Simulation summary

- amorphous SiO2 surface bearing 4.1 OH groups per nm², MoCl5 adsorbed on a full inhibitor layer of 1,3-dimethylimidazol-2-ylidene (bound by IMe + H* → C5H9N2*; 0.7 per nm²), 1.45 nm² supercell: r2SCAN+rVV10 (remark: one patch of a glass that a learned potential made; the slab has a lower form) shortest distance from the molecule's Cl to the surface's H 2.16 Å, shortest distance from the molecule's Mo to the surface's O 1.88 Å, height of the precursor's Mo above the undisturbed layer's top heavy atom 0.6 Å, net Bader charge of the adsorbed molecule -0.35 e
- amorphous Al2O3 with 7.2 OH per nm², MoCl5 adsorbed on a full inhibitor layer of isopropanol (bound by iPrOH + OH* → C3H7O* + H2O; 3.6 per nm²), less one molecule per cell,, 1.11 nm² cell: r2SCAN+rVV10 (remark: one patch of a glass that a learned potential made; the slab has a lower form) shortest distance from the molecule's Cl to the surface's H 2.44 Å, shortest distance from the molecule's Mo to the surface's O 2.29 Å, shortest distance from the molecule's Cl to the surface's Al 2.52 Å, height of the precursor's Mo above the undisturbed layer's top heavy atom -0.3 Å, net Bader charge of the adsorbed molecule -0.26 e